Simulation summary

| Compound | Space group | Theory | TO(Γ) frequency [cm-1] | experimental value |
|---|---|---|---|---|
| lithium fluoride (LiF) | Fm-3m | HSEsol | 315 | zone-centre TO phonon 308 cm⁻¹ (table mostly at 300 K) |